{"compound": "BaSi5PN9", "space_group": "Cm", "system": "interstitial Cl", "method": "r²SCAN, against HSE06's band edges", "donor ionization energy [eV]": 2.81, "acceptor level position above E_v [eV]": 2.44, "deepest defect level measured from the nearest band edge [eV]": 2.44}
{"compound": "cubic Y2Ac3Al3O12", "space_group": "Ia-3d", "method": "r2SCAN", "magnetization M [μB per atom]": 0.00}
{"compound": "Hf3TaMo4C8", "space_group": "P63/mmc", "method": "r2SCAN", "elastic shear modulus [GPa]": 204, "elastic modulus [GPa]": 503}
{"compound": "monoclinic Ba2CeYTi2N6", "space_group": "Cc", "method": "r2SCAN", "average volume per atom [Å3/atom]": 16.8}